{"formula": "cubic Mn3Al", "sg": "Fm-3m, cubic", "case": "(110) surface, 6.1 Å slab", "xc": "PBE", "remark": "not the ground state; doubtful: the run may have ended in a false, metastable or unconverged electronic or spin state", "E_vac − E_F [eV]": 4.79}